When a loss peak (mostly the O-H stretch of weakly hydrogen-bonded OH bonded to Si; the higher in wavenumber of 2 such) in the infrared difference spectrum (after less before, reacting groups only, field normal to the surface, 20 cm-1 line width) of the step O-H* + Hf(OEt)4 → O-Hf(OEt)3* + EtOH on (101) surface of α-cristobalite SiO2 with 4.9 Q³ silanols/nm² (slab model with a cell area of 1.6 nm²) is calculated with r2SCAN+rVV10 (remark: such values missed their lab check in r2SCAN+rVV10; the product may have lower forms), the harmonic vibrational frequency is 3773 cm^-1.